Calculations on I incorporated on the Te sublattice (site 3 of 4) in monoclinic TaMo3S4Te4 (Pm) (site fraction 1/8) with vdW-DF2 (remark: doubtful: it includes the strain energy of another functional's geometry) yield a substitution energy of -0.4 eV.

With HSE06 hybrid DFT, we obtain for Zr incorporated on the Sn sublattice in rhombohedral Au5Sn (R32) (site fraction 1/4) a substitution energy of -1.5 eV.

With DFT (PBEsol), we obtain for Cl incorporated on the S sublattice (next to 2 Ba, 3 K and 1 Th) in monoclinic K2BaThS4 (P2/m) (site fraction 1/16) a substitution energy of 0.1 eV.

Calculations on Sc incorporated on the Mo sublattice (site 1 of 3) in trigonal Mo3SnS7Te (P3m1) (site fraction 1/9) with rVV10 yield a substitution energy of -1.2 eV.

With HSE06 hybrid DFT, we obtain for Zr incorporated on the Ca sublattice (site 3 of 3) in 5H-CaAlSi (site fraction 1/15) a substitution energy of 0.1 eV.

With r2SCAN+SOC, we obtain for Te incorporated on the Sb sublattice in tetragonal Ga4N2AsSb (P-4m2) (site fraction 1/4) (remark: doubtful) a substitution energy of -0.2 eV.

With DFT (PBEsol), we obtain for Pt substituting for Ag (site 4 of 4) in Ag4HgGe2S7 (Cc) (1 in 8) (remark: doubtful) a substitution energy of 1.1 eV.

With SevenNet-0 (machine-learned potential), we obtain for S incorporated on the Se sublattice (next to 1 Pd and 3 Rh) in orthorhombic Rh5PdSe8 (F222) (site fraction 1/16) (remark: doubtful) a substitution energy of -0.1 eV.

Calculations on Pt substituting for Ni in Ir7Ni (Fm-3m) (1 in 4) with MACE-MPA-0 (machine-learned potential) yield a substitution energy of 0.1 eV.

Calculations on Se incorporated on the S sublattice (1-fold site) in orthorhombic PbN2S2 (P212121) (site fraction 1/16) with rVV10 yield a substitution energy of 0.3 eV.

With DFT (PBEsol), we obtain for Pb substituting for P (4-fold site) in MgP4 (P-1) (1 in 24) a substitution energy of 1.9 eV.

With DFT-LDA, we obtain for Ti incorporated on the Np sublattice in cubic NpH2 (Fm-3m) (site fraction 1/8) (remark: not the ground state) a substitution energy of -1.7 eV.

Calculations on Fe incorporated on the Ti sublattice in orthorhombic CaTi2O4 (Cmcm) (site fraction 1/12) with HSE06 hybrid DFT (remark: doubtful: the cell isn't fully relaxed) yield a substitution energy of -0.4 eV.

Calculations on Na incorporated on the Hf sublattice (12-fold site) in tetragonal Hf5Te4 (I4/m) (site fraction 1/15) with r2SCAN+SOC (remark: doubtful: it includes the strain energy of another functional's geometry) yield a substitution energy of 1.4 eV.

Calculations on Se incorporated on the O sublattice in cubic inverse perovskite Ca3GeO (site fraction 1/8) with WC (remark: doubtful: it includes the strain energy of another functional's geometry) yield a substitution energy of 5.1 eV.

With PET-OMAD-S (machine-learned potential), we obtain for Pb incorporated on the Ti sublattice in H-phase Ti2AlC (site fraction 1/16) a substitution energy of 4.7 eV.